DFT results

α-SiO2(0001) (quartz) bearing 9.7 geminal Si-OH groups per nm², ordered monolayer of the silanetriol C4H12O3Si (O-H* + R-Si(OH)3 → O-Si(OH)2R* + H2O, R = butyl); r2SCAN+rVV10 on rev-vdW-DF2 geometries (remark: not checked against measurements; the silanes aren't cross-linked; a small difference, which magnifies errors; at one density or more, includes a rearrangement of the surface); differential reaction energy per molecule from 3.25 to 4.87 molecules/nm² (negative = favorable): -1.0 eV
amorphous AlN, one H2 molecule, at one cell's bottleneck, in a ring of 3 Al and 3 N atoms, centred 1.74 Å from the nearest atom of the undisturbed glass, closest contact H to N 1.70 Å; r2SCAN+rVV10 (remark: a learned potential made the glass; for the intact gas, which may also react with the glass); diffusion jump length λ: 3.2 Å; maximum displacement of any glass atom between the initial and final states of the hop: 0.2 Å; ETS − E(shallower site) for that single hop at coarser settings: 2.25 eV; single-jump Ea from the more stable side (coarser settings): 2.28 eV
interstitial H in amorphous In-Ga-Zn oxide (In:Ga:Zn = 1:3:2), mean over sites; HSE06 (remark: a learned potential made the glass; probably too shallow; leaves out levels buried in the valence band, so may be too shallow); ε_occ(H) − E_CBM, q = -1: -2.28 eV
LiRhIn2 (Fm-3m, cubic), DFT-r2SCAN optimised crystal structure; HSE06 + Boltzmann transport with a constant relaxation time (remark: the same calculation in r2SCAN missed its lab check on Hall coefficients for a constant mean free path); ordinary Hall effect (OHE) coefficient at 295 K (weak field, negative for electrons): 1.09 ×10⁻¹⁰ m³/C
the aqueous equilibrium [Mn(H2O)6]²⁺ + C6H5O7³⁻ ⇌ [Mn(C6H5O7)(H2O)4]⁻ + 2 H2O, ligand, in any protonation state: citrate; r2SCAN-D4/SMD//B3LYP-D4 with no outer waters (remark: the same calculation in ωB97M-V/SMD missed its lab check; the method's mean absolute error on like measurements is 8.8 log units); log10 of the association constant at 25 °C: 15.8
YNiSn (Pnma, orthorhombic), r²SCAN geometry, b < a < c setting; LAK; ballistic conductance per unit area across the (111) plane: 0.475 ×10¹⁵ S/m²
I-elimination step SiIN(C(CH3)(NCH3))(CH3)(ad) → SiN(C(CH3)(NCH3))(CH3)(ad) + I(ad) on the Ru/Si termination of CsCl-structure RuSi(110); r2SCAN+rVV10//rev-vdW-DF2 (remark: not checked against measurements); ΔEr (each adsorbed species calculated separately): 0.13 eV
In-Ga-Zn oxide (amorphous, 10:1:1 metal atomic ratio), In atom (bonded to 5 O; 2.14 Å from the defect) at an O vacancy (charge +2; the missing O was bonded to 4 In; nearest metals In at 2.1 Å, In at 2.4 Å, In at 2.6 Å, In at 2.6 Å and Zn at 3.4 Å); r2SCAN (remark: not checked against measurements; a learned potential made the glass; without the cell's charged background, about 0.2 eV higher per unit of positive charge; with the core hole its sign may differ); initial-state ΔBE(In 1s) vs. the In mean in the defect-free film: 0.55 eV; In 1s binding energy shift in the initial-state approximation, relative to the same atom without the defect: 0.36 eV
F on O's site in amorphous InGaZnO4 of low density (5.53 g/cm³), at an O site originally bonded to Ga at 1.83 Å, Zn at 1.98 Å, In at 2.16 Å, Zn at 2.49 Å, Fermi level at the conduction band minimum, against ½F2 and ½O2; HSE06 (relaxed in HSE06) (remark: a learned potential made the glass; not checked against measurements; one site in one model); E_f (q = +1): -0.50 eV
NiAl (Pm-3m, cubic), 1/2[1-11](110) slip, in-plane biaxial strain of +2% (positive = tensile); r2SCAN (remark: not checked against measurements); unstable SFE with out-of-plane relaxation only: 930 mJ/m²; normalised shear displacement at the peak of the γ-line, out-of-plane relaxation only: 0.6; maximum restoring stress, relaxation along the plane normal only: 10.19 GPa; GSFE at full slip (normal relaxation only): 815 mJ/m²
Fe–Rb pair (neutral atoms, isolated), Rb → Fe (at rest), vs. E_lab, classical scattering on the repulsive part of V(r), lowest state found; scalar-relativistic r2SCAN (remark: not checked against measurements); nuclear contribution to the stopping cross section at 253 eV: 458 eV Å²; nuclear contribution to the stopping cross section at 759 eV: 862 eV Å²; nuclear contribution to the stopping cross section at 2530 eV: 1590 eV Å²; nuclear contribution to the stopping cross section at 7591 eV: 2410 eV Å²
polar orthorhombic (Pca21) Hf0.5Zr0.5O2 with Si on 6.25% of the cation sites, (001) film at -3% biaxial strain, one quasi-random Hf15Zr15Si2O64 cell, single domain, axis 1 the long one and 3 along the polarization as counted from fluorite; r2SCAN+rVV10 (remark: not checked against measurements); elastic stiffness C44: 93 GPa; elastic stiffness C55: 102 GPa; elastic stiffness C66: 140 GPa
Sm dopant on the Hf site at the 180° (010) domain wall in orthorhombic Pca2_1 Hf0.5Zr0.5O2, Pbca-like wall with tetragonal mode reversed and polar layers in registry, layered cation order along c, q = -1, defect at (0, 0, 0) in the nonpolar parent cell, one defect per 53 Å² of wall; r2SCAN+rVV10 (remark: not checked against measurements; uncorrected for its images' field, which can attract the wall); defect–domain-wall binding energy (positive = attractive): 0.057 eV; absolute domain-to-domain energy difference of the defect: 0.000 eV
reaction Co(tmeda)Cl2(g) + 3 SiH2Cl2(g) → CoSi2(s) + tmeda(g) + SiCl2(g) + 6 HCl(g), tmeda: tetramethylethylenediamine; optB88-vdW//rev-vdW-DF2 (remark: this method missed its lab check, putting depositions too far uphill); reaction energy from total electronic energies: 4.10 eV; Gibbs reaction energy at 200 °C, all gases at 1 bar each: 1.44 eV; Gibbs reaction energy at 300 °C, all gases at 1 bar each: 0.94 eV; Gibbs reaction energy at 400 °C, all gases at 1 bar each: 0.44 eV
5-layer stack of MoS2 in AbA CaC AcA CaC AcA stacking, stacking listed bottom to top, anions in uppercase; optB86b-vdW (remark: not checked against measurements); interlayer distance between the facing atomic planes of layers 1 and 2 from the bottom: 3.048 Å; interlayer distance between the facing atomic planes of layers 2 and 3 from the bottom: 3.058 Å; interlayer distance between the facing atomic planes of layers 3 and 4 from the bottom: 3.058 Å; interlayer distance between the facing atomic planes of layers 4 and 5 from the bottom: 3.058 Å
clean Al(110) surface after uptake of 1.1 I atoms/nm², removal of one surface atom as Al(g), 0.90 nm² supercell; r2SCAN+rVV10 (remark: not checked against measurements; an upper bound); lowest-energy removal cost among the sites examined, any ligands taken off the surface: 3.86 eV
Sn in place of one Ni atom 0.5 Å below the Ni/Si-terminated NiSi(111) surface, axes b < a < c; RPBE on rescaled rev-vdW-DF2 geometries (remark: the same calculation in rev-vdW-DF2 missed its lab check on pure metals; a host atom moved far off its site; reference state: metastable, as a structure with a displaced host atom lies over 1 eV lower); segregation energy E_seg with respect to the same type of site at a depth of 4.0 Å (negative if this site is favoured): -3.06 eV
reaction 1/2 [RuCl2(CO)3]2(g) + 1/2 Si2H6(g) → Ru(s) + SiCl2(g) + 3 CO(g) + 3/2 H2(g); RPBE//rev-vdW-DF2 (remark: this method missed its lab check, putting depositions too far uphill); reaction energy from total electronic energies: 2.50 eV; Gibbs reaction energy at 200 °C, all gases at 1 bar each: -0.85 eV; Gibbs reaction energy at 300 °C, all gases at 1 bar each: -1.48 eV; Gibbs reaction energy at 400 °C, all gases at 1 bar each: -2.10 eV
hydrogen interstitial (H_i) in a-In-Ga-Zn-O with In:Ga:Zn = 3:1:2, site average, EF at the conduction-band edge, referenced to ½H2; HISS (remark: a learned potential made the glass; not checked against measurements); E_f (q = +1): -0.66 eV; DFE in charge state -1 (hydride only in charge state -1): 0.83 eV
amorphous Al2O3 with 7.2 OH per nm², O atom (in CH2O; bonded to C, and to Al of the surface) of reacted HCHO (turned into CH3O2 (with OH from the slab, on Al)), coverage 0.90 per nm²; r2SCAN ΔSCF on r2SCAN+rVV10 geometries (remark: one small patch, and a learned potential made the glass; the surface is metastable, as it has a lower form; other products may be lower); O 1s core-level binding energy (CLBE, from the surface's pre-adsorption vacuum level, aligned to one measured peak): 536.35 eV; ΔEB(O 1s) relative to the substrate line: 0.32 eV; O 1s XPS shift due to initial-state effects, measured from the substrate's own peak: -0.34 eV; core-hole screening contribution to the O 1s BE shift relative to the substrate signal: 0.66 eV
gas-phase dissociative ionization e⁻ + GaMeBr → GaBr⁺ + CH3 + 2 e⁻; ωB97M-V//ωB97X-D3(BJ) (remark: not checked against measurements); thermodynamic energy threshold E_thr at 0 K: 10.44 eV
β-Si3N4 (P6_3/m, hexagonal), interstitial O, charge 0, Cs symmetry, atom: the defect's O, with 1 N and 1 Si as neighbours; HSE06 at r2SCAN's lattice; highest local vibrational mode (LVM) frequency with only this atom allowed to move: 688 cm-1
gas-phase reaction BHI2 → BI + HI; CCSD(T)//PBE0-D3(BJ) (remark: the same calculation in ωB97M-V missed its lab check on main-group barriers; the saddle lies below the separated products); ΔH‡_298 (single step): 318.8 kJ mol⁻¹
In-Ga-Zn oxide (amorphous, 1:1:2 metal atomic ratio), O atom (bonded to 2 Ga and 1 Zn at 1.83 to 2.00 Å), pristine, quenched model 3; r2SCAN with semicore states (remark: such values missed their lab check; a learned potential made the glass); C_Q (e²qQ/h) of ¹⁷O: 6.03 MHz
polar orthorhombic (Pca21) Hf0.5Zr0.5O2 with Gd on 12.5% of the cation sites, Ge on 6.25% of the cation sites and compensating vacancies on 3.12% of the O sites, stress-free, one quasi-random Hf13Zr13Gd4Ge2O62 cell, uniform polarization reversal through the tetragonal structure; HSE06 on r2SCAN+rVV10 geometries (remark: not checked against measurements; the tetragonal structure is distorted; the reversed state isn't stable); energy barrier to the tetragonal phase: 11.4 meV per formula unit
cuprite (Cu2O), N incorporated on the O sublattice, most stable geometry for each charge state; r2SCAN (remark: not checked against measurements); charge-state transition level (0/1-) referenced to the VBM: 0.25 eV; pressure derivative of the (0/-1) level position above the valence-band maximum: -3 meV/GPa; shift per unit pressure of the (0/-1) trap depth measured from the conduction band edge, EC − ET: 21 meV/GPa
gaseous Si(SiMe3)Cl2, name: dichloro(trimethylsilyl)silicon; ωB97M-V without VV10//ωB97X-D3(BJ); dipole moment μ: 3.01 D
gas-phase dissociative ionization e⁻ + VCp → V + Cp⁺ + 2 e⁻; CCSD(T)//ωB97X-D3(BJ) (remark: not checked against measurements; a ground state's spin is unsure); thermodynamic energy threshold E_thr at 0 K: 12.12 eV
In-Ga-Zn oxide (amorphous, 4:1:1 metal atomic ratio), O atom (neighbours In at 2.10 Å (which has 5 O), In at 2.19 Å (6 O), In at 2.27 Å (6 O), In at 2.33 Å (6 O)), pristine, quenched model 2; r2SCAN ΔSCF (remark: not checked against measurements; a learned potential made the glass); ΔEB(O 1s) with respect to the pristine-film O average: -0.10 eV
polar orthorhombic (Pca21) HfO2 with Si on 6.25% of the cation sites, (001)-oriented film, ε = -2% (biaxial), one Hf30Si2O64 special quasirandom structure, monodomain, x1 along the long cell axis, x3 along P referenced to fluorite; r2SCAN+rVV10 (remark: not checked against measurements); elastic stiffness C11: 393 GPa; elastic stiffness C22: 379 GPa; elastic stiffness C33: 418 GPa; elastic stiffness C23: 148 GPa; elastic stiffness C13: 126 GPa; elastic stiffness C12: 159 GPa
monoclinic HfO2, Fe incorporated on the Hf sublattice, charge -1, spin 5/2, about C1 symmetry, nucleus: O with 3 Hf at 2.11 to 2.23 Å and 1 Fe at 2.20 Å, 2.2 Å from the atom with the most spin; DD-PBE0 on HSE06 geometries; isotropic hyperfine parameter a for ¹⁷O: -7.56 MHz; oxygen-17 anisotropic hyperfine constant b, defined by A∥ = a + 2b: -2.60 MHz; ¹⁷O NQCC: -0.88 MHz; Voronoi spin population of the atom: 0.074 electrons
In-Ga-Zn oxide (amorphous, 1:2:1 metal atomic ratio), O atom (neighbours Ga at 1.83 Å (which has 4 O), Zn at 1.89 Å (4 O), In at 2.05 Å (5 O)), pristine, quenched model 2; r2SCAN ΔSCF (remark: not checked against measurements; a learned potential made the glass); ΔEB(O 1s) with respect to the pristine-film O average: 0.04 eV